Formula & Symmetry & Functional & Result \\
\hline
LaSc2Al3 & P4/mmm & DFT (PBEsol) & second-order elastic constant C33 98.90 GPa; second-order elastic constant C44 72.55 GPa; directionally averaged bare plasma frequency 3.192 eV; ħω_p,ab 3.584 eV; ω_p ∥ c 2.211 eV; ⟨ρλ⟩ (orientational average) 19.32 10⁻¹⁶ Ω m² \\
Mn5Ni & P-62m & DFT (PBEsol) & second-order elastic constant C33 567.4 GPa; second-order elastic constant C44 134.0 GPa; VRH Poisson's ratio 0.310; aggregate compressional wave velocity V_P 7.305 km/s; v_t (polycrystal) 3.835 km/s; elastic Debye temperature θ_D 587.6 K \\